Calculated properties

ordered MoS$_{0.75}$Se$_{0.5}$Te$_{0.75}$ [Pm]
functional: PBE+D3(BJ)
mean Mo–neighbor distance (6 nearest neighbors): 2.552 Å

MoNbO$_8$TaV [Cmm2]
functional: DFT (PBE)
mean Mo–neighbor distance (6 nearest neighbors): 2.053 Å

HfTa2MoW2C6 [Pm]
functional: DFT (PBEsol)
mean Mo–neighbor distance (6 nearest neighbors): 2.191 Å
mean W–neighbor distance (6 nearest neighbors): 2.202 Å

WMoN2 [Cm]
functional: DFT (PBE)
mean Mo–neighbor distance (6 nearest neighbors): 2.192 Å

Re2Mo2S3Se2Te3 [Cm]
functional: PBE+D3(BJ)
mean Mo–neighbor distance (6 nearest neighbors): 2.565 Å
mean Re–neighbor distance (6 nearest neighbors): 2.547 Å